Computed values

We ran r2SCAN on AgZn5C3 [P6mm] and found that its magnetic moment is 0.0 μB/atom.

We ran r2SCAN on YScAl₂O₆ (yttrium scandium aluminum oxide) [I4₁/a, tetragonal] and found that its magnetic moment is 0.0 μB/atom.

When NaIn₄PbSb₃ (sodium indium lead antimonide) [P-43m, cubic] is calculated with r2SCAN+rVV10, the magnetic moment is 0.0 μB/atom.

We ran r2SCAN+rVV10 on BiFeInTe₄ (bismuth iron indium telluride) [P3m1, trigonal] and found that its magnetic moment is 0.0 μB/atom.

We ran r2SCAN+rVV10 on AlNbIrTe₅ (aluminum niobium iridium telluride) [P2₁/m, monoclinic] and found that its magnetic moment is 0.0 μB/atom.

When Ta4SnAs5 [Pmm2] is calculated with r2SCAN+rVV10, the magnetic moment is 0.0 μB/atom.

When Mo₃C₂ (molybdenum carbide) [Fddd, orthorhombic] is calculated with r2SCAN, the magnetic moment is 0.0 μB/atom.

We ran r2SCAN+rVV10 on La₂Mg₂Te₅ (lanthanum magnesium telluride) [Pmc2₁, orthorhombic] and found that its magnetic moment is 0.0 μB/atom.

We ran r2SCAN on V₂Fe₄Si₅ (vanadium iron silicide) [Ibam, orthorhombic] (remark: the magnetic order is undecided) and found that its magnetic moment is 0.3 μB/atom.

When CoV₃W₂Te₁₂ (cobalt vanadium tungsten telluride) [P3m1, trigonal] is calculated with r2SCAN (remark: the magnetic order is undecided), the magnetic moment is 0.2 μB/atom.

When KBaLaTi2ReO9 [P3m1] is calculated with r2SCAN+U, the magnetic moment is 0.0 μB/atom.

We ran r2SCAN on TaNb₂O₈ (tantalum niobium oxide) [C2/m, monoclinic] and found that its magnetic moment is 0.0 μB/atom.

We ran r2SCAN on K3DyF6 [P-31m] (remark: 4f moments left out) and found that its magnetic moment is 0.0 μB/atom.

We ran r2SCAN+U on CuVF₄ (copper vanadium fluoride) [Immm, orthorhombic] (remark: the magnetic order is undecided) and found that its magnetic moment is 0.5 μB/atom.

When BaZrF6 [Fm-3m] is calculated with r2SCAN, the magnetic moment is 0.0 μB/atom.

We ran r2SCAN on BaSnSb₂S₆ [P2₁/c, monoclinic] and found that its magnetic moment is 0.0 μB/atom.

When PtSb₂S₄ [C2/m, monoclinic] is calculated with r2SCAN+rVV10, the magnetic moment is 0.0 μB/atom.

When Pd₃Te₂ (palladium telluride) [P2₁/m, monoclinic] is calculated with r2SCAN, the magnetic moment is 0.0 μB/atom.

When AgCuPdO₂ (silver copper palladium oxide) [P2, monoclinic] is calculated with r2SCAN, the magnetic moment is 0.0 μB/atom.

When Ba₃Sc₂N₄ (barium scandium nitride) [C2/c, monoclinic] is calculated with r2SCAN, the magnetic moment is 0.0 μB/atom.

When Mn₃AlAs₃ (manganese aluminum arsenide) [P6₃mc, hexagonal] is calculated with r2SCAN+rVV10, the magnetic moment is 0.0 μB/atom.

When BNO₄ [Pbcm, orthorhombic] is calculated with r2SCAN+rVV10, the magnetic moment is 0.0 μB/atom.

We ran r2SCAN on BaZrO₂ (barium zirconium oxide) [P3m1, trigonal] and found that its magnetic moment is 0.0 μB/atom.

We ran r2SCAN+U on SrCr2O4 [Pnma] and found that its magnetic moment is 0.0 μB/atom.